compound & space group & theory & formation energy from the elements [eV atom⁻¹] & experiment \\
\hline
triclinic CuWO4 & P-1 & r²SCAN+U & -1.74 & formation enthalpy = -1105 kJ/mol (298 K) \\
HgIn2Te4 & I-42m & vdW-DF3-opt2 & -0.24 & - \\